First-principles data

Task: estimate the HSE06 result for Sr3Ga2N4 (#52).
Answer: theoretical E_gap 2.76 eV

Q: What does PBEsol give for CaHf4N6 (#63) (temperature: 300, grain: 20)?
A: The maximum directional κ_lat at T = 300 K from the phonon BTE with PBEsol force constants is 22.81 W/mK, the orientation-averaged κ_ph at 300 K with all elements monoisotopic, from PBEsol Boltzmann transport is 13.39 W/mK, the proportion of heat-carrying phonon scattering caused by 4-phonon interactions at 300 K (Peierls-Boltzmann equation, DFT-PBEsol) is 5.1 %, the thermal-conductivity-weighted median phonon mean free path Λ_50 at 300 K (Boltzmann transport, PBEsol) is 32.7 nm, the a-axis lattice thermal conductivity at 300 K (BTE, PBEsol) is 22.81 W/mK and the κ_L along b at 300 K (BTE, PBEsol) is 10.17 W/mK.